DFT (r2SCAN) run on Ba3ScTe2O9 [P-3m1] finished: avg. Bader charge (Ba) = 1.60 e, avg. Bader charge (Sc) = 2.08 e, avg. Bader charge (Te) = 2.53 e, avg. Bader charge (O) = -1.33 e
r²SCAN shifted to the HSE06 gap run on YAm₂TaO₆ [P2₁/c, monoclinic] finished: refractive index along the a axis at 589 nm = 3.28, refractive index along the b axis at 589 nm = 3.36, RI (λ = 589 nm, ⊥ ab plane) = 3.35
r²SCAN+U+rVV10 run on Tl₂NiCl₂F₂ [C2/m, monoclinic] finished: electron effective mass along the b axis = 1.8 m₀, electron effective mass along a direction 6° from the reciprocal axis c* = 13 m₀
DFT (r2SCAN) run on Ca₃Au₄Zn₂ [C2/m, monoclinic] finished: reflectivity for light of wavelength 450 nm = 60 %, reflectivity for light of wavelength 550 nm = 59 %, reflectivity for light of wavelength 633 nm = 59 %, reflectivity for light of wavelength 650 nm = 59 %
r²SCAN shifted to the HSE06 gap run on YTaPt₂Sn₂ [Pmn2₁, orthorhombic] finished: refractive index along the a axis at 589 nm = 5.45, refractive index along the b axis at 589 nm = 5.75, refractive index at 589 nm for light polarized along c = 5.83
DFT (r2SCAN) run on Ba₂AgAu₄Zn₃ [P4̄m2, tetragonal] finished: N(EF) including spin-orbit coupling = 0.41 per eV per atom
DFT (r2SCAN) run on Au₅Ga₄ [I4/m, tetragonal] finished: bulk resistivity times mean free path along the axis where the product is largest = 18.7 ×10⁻¹⁶ Ω m²
r²SCAN+rVV10 run on ordered CdSnSb₁.₅P₀.₅ [C2, monoclinic] finished: inverse volume compressibility = 49.0 GPa
DFT (r2SCAN) run on Hf₃V₈Mo [P3m1, trigonal] finished: ΔHf = 0.01 eV atom⁻¹
DFT (r2SCAN) run on Cr₂Ni₉Cu [P4/mmm, tetragonal] finished: N_3d(EF) of Cr in states/(eV·Cr atom) = 1.18, N_3d(EF) of Ni in states/(eV·Ni atom) = 0.92, N_3d(EF) of Cu in states/(eV·Cu atom) = 0.31
DFT (r2SCAN) run on MnPdAu₂ [P4/mmm, tetragonal] finished: unscreened plasma frequency = 5.98 eV, rms Fermi velocity ⟨v_F²⟩^(1/2) = 8.82 ×10⁵ m/s, bulk resistivity × electron mean free path = 13.0 ×10⁻¹⁶ Ω m², minimum unscreened plasma frequency = 5.83 eV, largest intraband plasma frequency = 6.27 eV, resistivity × MFP along the best axis = 12.7 ×10⁻¹⁶ Ω m²
DFT (r2SCAN) run on YAu₄Zn₆ [P6̄m2, hexagonal] finished: N(EF) including spin-orbit coupling = 0.36 per eV per atom